Computed values

Task: estimate the r²SCAN+rVV10 result for wurtzite Al0.75Sc0.25N with Zn on 2.08% of the cation sites and Si on 2.08% of the cation sites (stress-free, one quasi-random Al34Sc12SiZnN48 cell).
Answer: volume per cation site 22.45 Å³, c/a ratio 1.559 and mean internal parameter u 0.3897

Task: estimate the r²SCAN+rVV10 result for the reaction RuCpEt(CO)2 → Ru(C5H5)(CO)2* + Et* (RuCpEt(CO)2 = dicarbonyl(cyclopentadienyl)(ethyl)ruthenium) on bare C54-TiSi2(001) (1.57 nm² cell) (remark: not checked against measurements; other bonds change too; the slab has a lower form).
Answer: reaction energy (from the separated reactants to the adsorbed products, with the surface annealed) -3.36 eV

Q: What does r²SCAN-D4//ωB97X-D3(BJ) give for the capture of a free electron by vapor-phase TiF4(OH2) with dissociation to TiF4⁻ + H2O (remark: not checked against measurements)?
A: The thermochemical threshold energy at 0 K is -0.65 eV.

Task: estimate the optB88-vdW//rev-vdW-DF2 result for CH3CHCHC adsorbed on Al/Ir-terminated IrAl(110) (remark: the same calculation in rev-vdW-DF2 missed its lab check).
Answer: formation energy (against CH4(g) and H2(g)) 3.99 eV

Q: What does HSE06 (relaxed in HSE06) give for N occupying the oxygen site in amorphous 3:2:1 In-Ga-Zn oxide (mean over sites) (remark: a learned potential made the glass; not checked against measurements, and a related check on crystals missed)?
A: The effective correlation energy U is 0.02 eV.

Task: estimate the RPBE on rescaled r²SCAN geometries result for a freestanding 0.58-nm-diameter nanowire oriented along the [2-1-10] direction of Pd2Si in P-62m (12 atoms per repeat, as Pd8Si4) (remark: not checked against measurements; partly reconstructed from the ideal cut).
Answer: excess energy over the bulk crystal (0 K) 0.802 eV/atom and excess energy per nominal surface area (0 K) 1.28 J/m²

Task: estimate the r²SCAN+rVV10//rev-vdW-DF2 result for the dissociation of adsorbed SiHCl3 into adsorbed SiHCl2 and Cl on Rh(111) (remark: the same calculation in rev-vdW-DF2 missed its lab check; it probably has a faster way to split; the slab's lower magnetic state isn't used).
Answer: activation barrier from the adsorbed reactant 0.24 eV and energy of the transition state relative to the gas-phase reactant -0.53 eV

Q: What does transition-state theory on r²SCAN+rVV10 give for the reaction [C4H7O2]* + HfCl4 → Cl* + [C4H7O2]HfCl3 at a full inhibitor layer of butanoic acid (bound by nPrCOOH + NH2* → C4H7O2* + NH3; 4.3 per nm²), less one molecule per cell, on amorphous Si3N4 with surface densities of 4.3 NH2 and 4.3 NH per nm² (1.16 nm² cell, gas at 10 Pa) (remark: not checked against measurements; an unconfirmed saddle; its edge-sharing tetrahedra may be unusually reactive; one patch of a glass that a learned potential made; the slab has a lower form; with estimated vibrations)?
A: The log10 of the net rate per site in s⁻¹, ignoring competing reactions (150 °C) is -11.1, the log10 of the net rate per site in s⁻¹, ignoring competing reactions (250 °C) is -6.5 and the log10 of the net rate per site in s⁻¹, ignoring competing reactions (350 °C) is -4.8.

Task: estimate the transition-state theory on ωB97M(2)//PBE0-D3(BJ) with Lindemann falloff result for the gas-phase reaction Al(N(CH3)2)2(Me-amd) → Al(CH3NC(CH2)NCH3)(N(CH3)2) + HN(CH3)2 (Me-amd: N,N'-dimethylacetamidinate) (remark: the same calculation in ωB97M-V missed its lab check on main-group rates; the saddle lies below the separated products).
Answer: log10 of the rate constant in s⁻¹ (300 °C, in 100 Pa of N2) -4.6

Task: estimate the r²SCAN+rVV10 result for the reaction Si-H* + MoO2Cl2 → Si-Cl* + MoHO2Cl at a full inhibitor layer of butylphosphonic acid (bound by BuPO3H2 + H* → PC4H10O3* + H2; 5.1 per nm²), less one molecule per cell, on H-terminated Si(100)-(2×1), one H per surface dimer atom (1.18 nm² cell) (remark: not checked against measurements; from a constrained structure, not a true saddle).
Answer: transition-state energy (relative to the separated reactants) 0.55 eV, activation barrier (from the adsorbed state) 1.50 eV and shift of the transition-state energy by the inhibitor (inhibited less uninhibited surface, each at its best site) -0.02 eV

Task: estimate the rev-vdW-DF2//PBE0-D3(BJ) result for the gas-phase reaction Al(C2H5)2Cp → AlH(C2H5)Cp + C2H4 (remark: the same calculation in ωB97M-V missed its lab check on main-group barriers).
Answer: activation enthalpy at 298 K (one step) 132.2 kJ/mol

Task: estimate the transition-state theory on r²SCAN+rVV10 result for the reaction Si-O + HCl → Si-Cl + H-O of one molecule with one Si-O bond in organosilicate glass (SiCOH) with CH3/Si = 1 (Si22C22O33H66 model) (at one 1.61 Å bond picked as typical, with the attacked Si bonded to 3 O and 1 C, and the leaving O to 2 Si at an angle of 149° to the bond) (remark: not checked against measurements; the glass is a bond-switching model; rough, as the saddle's unstable mode wasn't resolved; no tunnelling or back reaction).
Answer: log10 of the prefactor in s⁻¹ (including the zero-point term, 25 °C) 10.6, log10 of the rate constant in s⁻¹ (once the molecule is beside the bond, 400 °C) -2.0, log10 of the rate per bond in s⁻¹ (in equilibrium with the gas at 1 bar, 400 °C) -5.4, log10 of the prefactor in s⁻¹ (including the zero-point term, 400 °C) 11.2, log10 of the rate constant in s⁻¹ (once the molecule is beside the bond, 900 °C) 3.8 and log10 of the rate per bond in s⁻¹ (in equilibrium with the gas at 1 bar, 900 °C) -0.8